We ran MACE-MPA-0 (machine-learned potential) on trigonal Zn5Ni5Cd2 (#164) and found that its G_Hill is 42.34 GPa, its modulus of elasticity (Hill average) is 111.1 GPa, its elastic constant C11 is 158.4 GPa, its elastic constant C12 is 75.99 GPa, its elastic constant C13 is 62.29 GPa and its elastic constant C33 is 169.2 GPa.
When the (11-20) surface of Cd2SeTe (P3m1) (9.1 Å film) is calculated with PBE, the ionization energy is 5.58 eV.
We ran PBEsol on a neutral Ru vacancy in RuAl2 (I4/mmm) (under -0.5% of biaxial strain in the (001) plane, 27-atom cell, Ru-rich) and found that its defect formation energy is 2.78 eV.
We ran PET-MAD-S 1.6 (machine-learned potential) on a neutral C vacancy in In2CO (P3m1) (36-atom cell, from the pure elements) and found that its defect formation energy is -1.48 eV.
We ran PBE0@PBE on a (10-10)-oriented surface of WZ gallium arsenide (6.9 Å film) and found that its EA is 3.30 eV. As measured, GaAs (F-43m) has an electron affinity of 4.07 eV (300 K).
When a (11-20)-oriented surface of rhombohedral B2NP (#160) (8.7 Å film) is calculated with PBE, the ionization energy is 4.85 eV.
We ran vdW-DF on a (10-10)-oriented surface of C14 Os2Y (9.1 Å film) (remark: doubtful: it includes the strain energy of another functional's geometry) and found that its surface energy γ is 2.16 J m-2.
We ran PBEsol on a (11-20)-oriented surface of rhombohedral ordered GaP0.4As0.6 (#160) (3.9 Å film) and found that its surface energy γ is 0.60 J m-2.